SevenNet-0 (machine-learned potential) gives neutral Vac(Sn) (next to 2 Ge and 2 Sn) in Sn3Ge7Si2 [C2, monoclinic] (36-site supercell, all Δμ = 0 relative to the elemental phases) an E_f of 0.57 eV.